{"formula": "splitting of surface-bound MoF into adsorbed molybdenum and fluorine atoms on Mo(321)", "xc": "rev-vdW-DF2", "remark": "this method puts whole depositions too far uphill", "ΔE_rxn (species adsorbed separately) [eV]": -0.21}
{"formula": "clean Ru(0001)", "case": "reaction Ru(acac)2(CO)2 → Ru(acac)2(CO)* + CO* (Ru(acac)2(CO)2 = bis(acetylacetonato)dicarbonylruthenium), simulation cell cross-section 1.57 nm²", "xc": "optB88-vdW//r2SCAN+rVV10", "remark": "not checked against measurements", "reaction energy to the adsorbed products relative to the separated reactants (annealed surface) [eV]": -3.33}